Computed values

compound & symmetry & functional & result \\
\hline
orthorhombic HgGe2SnSe4 & Cmmm & PET-OMat-S (machine-learned potential) & shear modulus (Hill average) 20.23 GPa; Young's modulus (Hill average) 53.81 GPa; Poisson's ratio (Hill average) 0.330; longitudinal speed of sound in a polycrystal 3.476 km/s; transverse speed of sound in a polycrystal 1.752 km/s; elastic Debye temperature 201.1 K \\
tetragonal WMo2Ru2 & I4mm & PET-OMat-S (machine-learned potential) & shear modulus (Hill average) 66.53 GPa; Young's modulus (Hill average) 182.5 GPa; elastic constant C11 304.8 GPa; elastic constant C12 236.0 GPa; elastic constant C13 198.3 GPa; elastic constant C33 272.2 GPa \\
orthorhombic Mo2Rh3Co3 & Amm2 & PET-OMat-S (machine-learned potential) & shear modulus (Hill average) 121.0 GPa; Young's modulus (Hill average) 309.9 GPa; Poisson's ratio (Hill average) 0.281; longitudinal speed of sound in a polycrystal 6.071 km/s; transverse speed of sound in a polycrystal 3.350 km/s; elastic Debye temperature 472.1 K \\
rhombohedral FePdF6 & R-3 & SevenNet-l3i5 (machine-learned potential) & shear modulus (Hill average) 19.91 GPa; Young's modulus (Hill average) 43.96 GPa; elastic constant C11 38.67 GPa; elastic constant C12 -7.52 GPa; elastic constant C13 17.92 GPa; elastic constant C33 59.93 GPa \\
TaIr3Al2 & P4/mmm & PET-MAD-S 1.6 (machine-learned potential) & shear modulus (Hill average) 124.0 GPa; Young's modulus (Hill average) 313.5 GPa; elastic constant C11 411.4 GPa; elastic constant C12 107.4 GPa; elastic constant C13 150.8 GPa; elastic constant C33 349.9 GPa \\
YbPd2 & Fd-3m & PBEsol & shear modulus (Hill average) 46.93 GPa; Young's modulus (Hill average) 124.6 GPa; elastic constant C11 164.7 GPa; elastic constant C12 97.76 GPa; elastic constant C44 58.88 GPa; Poisson's ratio (Hill average) 0.327 \\
CoNiMn2 & P-6m2 & PBEsol & shear modulus (Hill average) 136.2 GPa; Young's modulus (Hill average) 353.5 GPa; elastic constant C11 472.0 GPa; elastic constant C12 242.2 GPa; elastic constant C13 160.1 GPa; elastic constant C33 556.6 GPa \\
trigonal SrMnTeO6 & P312 & SevenNet-l3i5 (machine-learned potential) & shear modulus (Hill average) 41.66 GPa; Young's modulus (Hill average) 108.0 GPa; elastic constant C11 194.3 GPa; elastic constant C12 88.48 GPa; elastic constant C13 45.71 GPa; elastic constant C33 103.1 GPa \\